Computed values

## W3SiGe5 (C2)
r²SCAN results
avg. distance from Si to its 10 NNs: 2.694 Å
avg. distance from Ge to its 10 NNs: 2.710 Å

## W3Si5Ge (C2)
r²SCAN results
avg. distance from Si to its 10 NNs: 2.630 Å
avg. distance from Ge to its 10 NNs: 2.644 Å